Calculated properties

We ran r2SCAN meta-GGA on trigonal Co2ZrLaGe2 (space group P-3m1, #164) and found that its density of states within about 0.4 eV of the Fermi level is 0.621 states/eV per atom.
When L12 Co3Nb is calculated with WC, the density of states within about 0.4 eV of the Fermi level is 1.072 states/eV per atom.
When monoclinic Mo2NbZrSiGe (space group P2_1, #4) (2 + 2 superlattice) is calculated with r2SCAN+D3(BJ)-ATM, the density of states within about 0.4 eV of the Fermi level is 0.565 states/eV per atom.
When tetragonal Ga2NiCo (space group P4/mmm, #123) (4 + 4 superlattice) is calculated with r2SCAN meta-GGA, the density of states within about 0.4 eV of the Fermi level is 0.502 states/eV per atom.